Calculated properties

| compound | symmetry | functional | volume [Å³/atom] |
|---|---|---|---|
| CoIBr | Cc | r²SCAN+U+rVV10 | 32.4 |
| Li2FeOSe | I4/mmm | r²SCAN | 12.6 |